Hf2MnFeIr2Al2 in P-4m2
functional: r2SCAN+rVV10
remark: doubtful
bulk modulus K: 178 GPa

Ca₂MnS₃ in P3̄m1, trigonal, at the lattice parameters of Ca₂MgS₃
functional: PBEsol
bulk modulus K: 65 GPa

Al₃B₂P₃As₂ in R3m, rhombohedral
functional: PET-MAD-S 1.6 (machine-learned potential)
bulk modulus K: 95 GPa

Mn₃Al₂Si in Cmmm, orthorhombic
functional: PBEsol
bulk modulus K: 164 GPa

In4AlP3As2 in I-4m2, on the lattice of In4AlP3Sb2
functional: MACE-MPA-0 (machine-learned potential)
bulk modulus K: 43 GPa

B₂NP in Pmn2₁, orthorhombic
functional: SOGGA11
bulk modulus K: 237 GPa

Zr₅W₂ in R3̄m, rhombohedral
functional: PET-MAD-S 1.6 (machine-learned potential)
remark: doubtful: the cells may differ in a second way, such as a distortion that only some of them made, so their differences needn't come from the stated change
bulk modulus K: 100 GPa

ZnRhTe in F4̄3m, cubic
functional: SOGGA
bulk modulus K: 128 GPa

TaRuCu₄ in F4̄3m, cubic
functional: SevenNet-0 (machine-learned potential)
bulk modulus K: 175 GPa

SrGeF₆ in R3̄m, rhombohedral
functional: HSE06
bulk modulus K: 61 GPa

Pb2HgSnTe4 in P2/m
functional: PBEsol
bulk modulus K: 47 GPa

Al₂Zr₂Se₃S₃ in Pm, monoclinic, at the lattice parameters of Sc₂Zr₂Se₃S₃
functional: r2SCAN
bulk modulus K: 34 GPa

Zn2STe in I-42d
functional: LDA
bulk modulus K: 68 GPa

K₂AgCoCl₆ in P3̄m1, trigonal
functional: PET-OMat-S (machine-learned potential)
bulk modulus K: 12 GPa

Al2PSb in P3m1
functional: PBEsol
bulk modulus K: 66 GPa

Fe₂AlSi in P4/mmm, tetragonal
functional: PBEsol
bulk modulus K: 226 GPa

Hf₅C₄O in Immm, orthorhombic
functional: MACE-MPA-0 (machine-learned potential)
bulk modulus K: 260 GPa

Cd₂Zn₂STe₃ in R3m, rhombohedral
functional: HSE06
bulk modulus K: 45 GPa

Ac2SH4 in R-3m
functional: r2SCAN
bulk modulus K: 68 GPa

CoCu₆ in R3̄, rhombohedral
functional: r2SCAN
bulk modulus K: 159 GPa

TiCoGe in P63mc
functional: PBEsol
bulk modulus K: 167 GPa

MnF₃ in Pm3̄m, cubic
functional: MACE-MPA-0 (machine-learned potential)
bulk modulus K: 76 GPa

Sr2ZrTaO6 in Fm-3m, on the lattice of Ba2ZrTaO6
functional: SevenNet-l3i5 (machine-learned potential)
bulk modulus K: 140 GPa

K₂ZnCl₄ in C2/m, monoclinic
functional: SevenNet-0+D3(BJ) (machine-learned potential)
bulk modulus K: 22 GPa